At the r2SCAN+rVV10 level, the reaction Si-O + HCl → Si-Cl + H-O of one molecule with one Si-O bond in densified vitreous SiO2 (for one 1.64 Å Si–O bond chosen for its low-energy transition state, attacked Si coordinated by 4 O, leaving O by 2 Si, Si–O–Si angle 133°) (remark: the glass is a bond-switching model; rough, as the saddle's unstable mode wasn't resolved; a higher saddle may lie on the way) shows a zero-point vibrational energy (ZPVE) correction to the saddle-point energy relative to the free molecule and the gas-free glass of 0.06 eV.
According to r2SCAN+rVV10, the reaction W-O + HCl → W-Cl + H-O of one molecule with one W-O bond in amorphous phase of WO3 (attack on W bonded to 4 O, cleaving one typical 1.81 Å bond to O that bridges 2 W at 124°) (remark: a learned potential made the glass; its cells are open ones, with large voids; the attacked bond doesn't fully break) has a zero-point vibrational energy (ZPVE) correction to the saddle-point energy relative to the free molecule and the gas-free glass of 0.00 eV and a ZPE correction to ΔE_rxn (relative to the separated gas molecule and glass) of 0.15 eV.
At the r2SCAN+rVV10 level, the reaction In-O + H2 → In-H + H-O of one molecule with one In-O bond in amorphous phase of In2O3 (single reaction site chosen for low E_product, 2.05 Å bond, first shell of attacked In: 5 O, of leaving O: 3 In, θ at O = 100° and 141° relative to the bond) (remark: a learned potential made the glass; reducing the cations instead may be far more favourable; the attacked bond doesn't fully break) shows a zero-point vibrational energy (ZPVE) correction to the saddle-point energy relative to the free molecule and the gas-free glass of 0.06 eV.
According to r2SCAN+rVV10, the etch step (*N)3Si(NH2) + HF(g) + HF(g) → (*N)3SiF + HF(g) + NH3(g) (HF replacing NH2, with a second HF as the proton's relay) on amorphous Si3N4 surface terminated with 4.3 NH2 and 4.3 NH per nm² (four-coordinate Si site, Si-N = 1.72/1.75/1.77/1.77 Å in the initial state, 1.72 Å bond dissociates, 1.16 nm² periodic cell) (remark: one patch of a glass that a learned potential made; one site of one small amorphous model; the saddle covers only a later part of the step; the surface is metastable, as it has a lower form) has a change in zero-point energy from the separated reactants to the transition state of 0.20 eV.
At the r2SCAN+rVV10 level, the reaction Hf-N + H2 → Hf-H + H-N of one molecule with one Hf-N bond in amorphous phase of Hf2Si2O5N2 (Hf–N site (2.05 Å, chosen for a low product energy): attacked Hf bonded to 3 N, 3 O, leaving N to 1 Si, 2 Hf, angles 116°, 130° relative to the bond) (remark: a learned potential made the glass; the attacked bond doesn't fully break) shows a zero-point vibrational energy (ZPVE) correction to the saddle-point energy relative to the free molecule and the gas-free glass of 0.12 eV.
According to r2SCAN+rVV10, the reaction Si-H + CH3OH → Si-OCH3 + H2 of one molecule with one Si-H bond in silicon (amorphous, hydrogenated, 10 at.% H, cell formula H12Si108) (d(Si–H) = 1.5 Å, site selected for a low-lying TS, Si attacked (Si–H 1.50 Å, Si–Si 2.32, 2.36, 2.37 Å), H leaving (bonded to 1 Si)) (remark: a learned potential made the glass; some cells of the glass have a lower form) has a zero-point vibrational energy (ZPVE) correction to the saddle-point energy relative to the free molecule and the gas-free glass of -0.09 eV and a zero-point energy correction to the energy of reaction (from the gas-phase molecule and the empty glass, with the by-product released as free gas) of -0.17 eV.
According to r2SCAN+rVV10, the reaction Si-O + H2S → Si-SH + H-O of one molecule with one Si-O bond in Si40O40N18C10H14 model of amorphous SiOCN with 11 at.% hydrogen (one typical site, d(Si–O) = 1.61 Å, ∠Si–O–Si = 152°, attacked Si coordination 2 O + 1 N + 1 C, leaving O coordination 2 Si) (remark: the glass is a bond-switching model; the attacked bond doesn't fully break) has a zero-point vibrational energy (ZPVE) correction to the saddle-point energy relative to the free molecule and the gas-free glass of 0.11 eV and a ZPE correction to ΔE_rxn (relative to the separated gas molecule and glass) of 0.15 eV.
According to r2SCAN+rVV10, the reaction Ga-O + NH3 → Ga-NH2 + H-O of one molecule with one Ga-O bond in amorphous phase of InGaZnO4 (scission of one typical 1.84 Å bond, first shell of attacked Ga: 4 O, of departing O: 2 Ga + 1 Zn, O-centered angles involving this bond 111° and 113°) (remark: a learned potential made the glass; other bonds change too; the attacked bond doesn't fully break) has a zero-point vibrational energy (ZPVE) correction to the saddle-point energy relative to the free molecule and the gas-free glass of 0.04 eV and a ZPE correction to ΔE_rxn (relative to the separated gas molecule and glass) of 0.14 eV.
According to r2SCAN+rVV10, the reaction O-H* + TiBr4 → O-TiBr3* + HBr (first ligand exchange) on hydroxylated anatase TiO2(001) surface with a terminal OH density of 4.7 nm⁻² (cell cross-section 1.28 nm² parallel to the surface) has a ZPE correction to the apparent activation barrier, measured from the separated reactants of -0.11 eV and a ZPE correction to the reaction energy, separated reactants → separated products of -0.12 eV.
At the r2SCAN+rVV10 level, the reaction Se-Se + HCl → Se-Cl + H-Se of one molecule with one Se-Se bond in amorphous As2Se3 (at one 2.35 Å bond picked for a low transition state and for a low product, with the attacked Se bonded to 1 Se and 1 As, and the leaving Se to 1 Se and 1 As at an angle of 92° to the bond) (remark: a learned potential made the glass; the highest of 2 saddles) shows a zero-point vibrational energy (ZPVE) correction to the saddle-point energy relative to the free molecule and the gas-free glass of -0.01 eV.
At the r2SCAN+rVV10 level, the etch step (*O)2(*SiCl)SiCl + Cl(g) → (*O)(*SiCl)SiCl2 + *O• (Cl• breaking the Si-O back bond, from the Si side; O inserted in two of its back bonds) on Si(100)-(2×1), with one Cl on each dimer atom (1.18 nm² cell) (remark: its electronic state is in doubt; other bonds change too; the saddle covers only a later part of the step; without the halogen atom's spin-orbit coupling) shows a zero-point vibrational energy correction to the TS energy, with separated reactants as the zero of energy of -0.01 eV.
At the r2SCAN+rVV10 level, the reaction Si-O + HCl → Si-Cl + H-O of one molecule with one Si-O bond in amorphous phase of HfSiO4 (attack on Si bonded to 4 O, cleaving one typical 1.62 Å bond to O that bridges 2 Si at 138°) (remark: a learned potential made the glass; other bonds change too; rough, as the saddle's unstable mode wasn't resolved; the attacked bond doesn't fully break) shows a zero-point vibrational energy (ZPVE) correction to the saddle-point energy relative to the free molecule and the gas-free glass of 0.11 eV.
According to r2SCAN+rVV10, the reaction Si-O + CH3OH → Si-OCH3 + H-O of one molecule with one Si-O bond in amorphous phase of Si2N2O (scissile bond of 1.63 Å chosen to give a low-energy transition structure, attacked Si center bearing 3 O and 1 N, departing O 2-fold coordinated by Si with a bond angle of 122°) (remark: a learned potential made the glass; the attacked bond doesn't fully break) has a zero-point vibrational energy (ZPVE) correction to the saddle-point energy relative to the free molecule and the gas-free glass of -0.02 eV and a ZPE correction to ΔE_rxn (relative to the separated gas molecule and glass) of 0.11 eV.
At the r2SCAN+rVV10 level, the reaction Si-O + H2S → Si-SH + H-O of one molecule with one Si-O bond in organosilicate glass (SiCOH) with one methyl group to each Si (modelled as Si22C22O33H66) (at one 1.64 Å bond picked for a low transition state, with the attacked Si bonded to 3 O and 1 C, and the leaving O to 2 Si at an angle of 127° to the bond) (remark: the glass is a bond-switching model; rough, as the saddle's unstable mode wasn't resolved) shows a zero-point vibrational energy (ZPVE) correction to the saddle-point energy relative to the free molecule and the gas-free glass of 0.10 eV.